First-principles data

Cd3Mg3S2Se4 (P3m1) | r2SCAN+D3(BJ)-ATM | lowest zone-center optical phonon frequency (negative if imaginary): 24.13 cm-1 | mean high-frequency relative permittivity: 4.960 | n∞ (orientational average): 2.227
tetragonal Ag2 Pd1 Zr1 (#139) | DFT-LDA | lowest zone-center optical phonon frequency (negative if imaginary): 126.0 cm-1
Li2BaCaAs2 (P-3m1) | optB88-vdW | lowest zone-center optical phonon frequency (negative if imaginary): 76.66 cm-1
tetragonal CoSi2 (cobalt disilicide) (#140), at 6 GPa | DFT-LDA | lowest zone-center optical phonon frequency (negative if imaginary): 184.1 cm-1